DFT results

crystal, symmetry, experiment, method, remark, result
YPd4Ag, "F-43m, #216", -, PET-OMat-S (machine-learned potential), without LO-TO splitting, highest phonon wavenumber at q = 0 (without LO–TO splitting) 283 cm⁻¹
D022 VNi3, I4/mmm, "a = 3.542, c = 7.173 Å (D022)", r²SCAN, -, a 3.490 Å; unit-cell parameter c 7.131 Å; density ρ 8.682 g/cc; average nearest-neighbor distance 2.468 Å; mean nearest-neighbour (NN) distance of vanadium for a coordination number of 12 2.486 Å
Y2W2Se9, P-1, -, PET-OMAD-S (machine-learned potential), -, "Hill-averaged shear modulus G_H 20.48 GPa; modulus of elasticity (Hill average) 52.10 GPa; Poisson's ratio (Voigt–Reuss–Hill average) 0.272; speed of sound (longitudinal, polycrystalline) 3.151 km s⁻¹; aggregate shear-wave velocity V_S 1.764 km s⁻¹; Debye temperature from elastic wave velocities 201.6 K"
TaNi3, "Fmmm, #69", -, PET-OMAD-S (machine-learned potential), -, Hill-averaged shear modulus G_H 106.9 GPa; modulus of elasticity (Hill average) 276.8 GPa; elastic modulus C11 325.9 GPa; elastic modulus C12 191.4 GPa; elastic modulus C13 162.8 GPa; elastic modulus C33 335.6 GPa